Calculated properties

* tetragonal SrScGa (P4/nmm, tetragonal): PET-OMAD-S (machine-learned potential) bulk modulus 38 GPa
* tetragonal Ta2RuNiSn2 (I-42d, tetragonal): MACE-MPA-0 (machine-learned potential) bulk modulus 184 GPa
* cubic MnSTe (F-43m, cubic): PET-OMat-S (machine-learned potential) bulk modulus 53 GPa
* monoclinic AgBi3O6 (P2/m, monoclinic): DFT (PBEsol) bulk modulus 87 GPa
* PdCuZn (I4mm): DFT (PBEsol) bulk modulus 162 GPa
* orthorhombic Ca2Rh2Mg (Immm, orthorhombic): PET-OMAD-S (machine-learned potential) bulk modulus 67 GPa
* Nb4Ir4Ga2BiSb (I-4): DFT (PBEsol) bulk modulus 186 GPa
* hexagonal CuCo5 (P-62m, hexagonal): r2SCAN meta-GGA bulk modulus 214 GPa
* hexagonal LaCuAl (P-62m, hexagonal): SevenNet-0 (machine-learned potential) bulk modulus 64 GPa
* Mg2ZrS3O (Cm): MACE-MPA-0 (machine-learned potential) bulk modulus 34 GPa
* Pt7Au (Fm-3m): PET-OMat-S (machine-learned potential) bulk modulus 234 GPa
* trigonal Cd6S3Se2Te (P31m, trigonal): DFT (PBEsol) bulk modulus 53 GPa
* rhombohedral MgCd4Se5 (R3m, rhombohedral): PET-MAD-S 1.6 (machine-learned potential) bulk modulus 48 GPa
* orthorhombic TiSi2C3 (Pmm2, orthorhombic): DFT (PBEsol) bulk modulus 199 GPa
* tetragonal RuZnGa2 (P4/mmm, tetragonal): r2SCAN meta-GGA (remark: doubtful: it relaxed to a cell whose proportions differ from the given one's by over 8%) bulk modulus 155 GPa
* RuNi2Ge4 (R-3m): DFT (PBEsol) bulk modulus 148 GPa
* cubic LiNbRhGa (F-43m, cubic): DFT (PBEsol) bulk modulus 168 GPa
* rhombohedral Cs3Rb2AuSb2 (R-3m, rhombohedral): SevenNet-0+D3(BJ) (machine-learned potential) bulk modulus 13 GPa
* orthorhombic W3Zn2CdAl6 (Fmmm, orthorhombic): DFT (PBEsol) (remark: doubtful: it relaxed to a cell whose proportions differ from the given one's by over 8%) bulk modulus 158 GPa
* rhombohedral Sc2SnN (R-3m, rhombohedral): SevenNet-0 (machine-learned potential) bulk modulus 137 GPa
* cubic Ba2ZnWS6 (Fm-3m, cubic): PET-MAD-S 1.6 (machine-learned potential) bulk modulus 74 GPa
* Ti2TaNbC4 (Pmmm): DFT (PBEsol) bulk modulus 302 GPa
* orthorhombic K2PtO2 (Cmc21, orthorhombic): DFT (PBEsol) bulk modulus 62 GPa
* orthorhombic Lu3TaN4 (Cmmm, orthorhombic): DFT (PBEsol) bulk modulus 229 GPa
* monoclinic TiReSn2S8 (C2/m, monoclinic): DFT (PBEsol) bulk modulus 37 GPa
* monoclinic Sr2Al3GaS4Se4 (Pm, monoclinic): DFT (PBEsol) bulk modulus 37 GPa
* wolframite InTaO4: PET-OMAD-S (machine-learned potential) bulk modulus 175 GPa; vs measured: bulk modulus = 179 GPa (wolframite)
* hexagonal Ni2GaZn (P63/mmc, hexagonal): DFT (PBEsol) bulk modulus 150 GPa
* trigonal Ir2In3 (P-3m1, trigonal): DFT (PBEsol) bulk modulus 151 GPa
* trigonal AgTlGeCl6 (P312, trigonal): DFT (PBEsol) bulk modulus 19 GPa
* tetragonal TaPt8 (I4/mmm, tetragonal): SevenNet-0 (machine-learned potential) bulk modulus 235 GPa
* orthorhombic Nb4Co (Fmmm, orthorhombic): DFT (PBEsol) bulk modulus 193 GPa